Simulation summary

At the HSE06 level, a C vacancy near the interface of nitrided SiO2 on the polar faces of 4H-SiC (1.3 Å into the 4H-SiC from interface 1, the Si face, (0001), of 4H-SiC against nitrided SiO2, at a site bonded to 4 Si) (remark: one site in one model; the defect moves or rebonds away from this site; this method missed its lab check) shows a +1/0 CTL referenced to the VBM of amorphous SiO2 of 4.44 eV and an Ec − E(+1/0), amorphous SiO2 of 3.03 eV.
At the HSE06 level, oxygen interstitial near the interface between monoclinic HfO2(001) and amorphous SiO2 (0.3 Å into the monoclinic HfO2 from interface 2, bonded to 2 Si at charge +2, bonded to 2 Si at charge -2) (remark: one site in one model; a metastable level; the defect moves or rebonds away from this site; this method missed its lab check) shows a -1/-2 CTL referenced to the VBM of amorphous SiO2 of 2.76 eV and an Ec − E(-1/-2), amorphous SiO2 of 4.71 eV.
At the HSE06 level, V_O near the a-SiO2/β-Ga2O3(-201) interface (3.8 Å into the β-Ga2O3 layer from interface 2, site with 3 gallium neighbours) (remark: one site in one model; a metastable level; this method missed its lab check) shows a +1/0 CTL referenced to the VBM of amorphous SiO2 of 2.70 eV and an Ec − E(+1/0), amorphous SiO2 of 4.77 eV.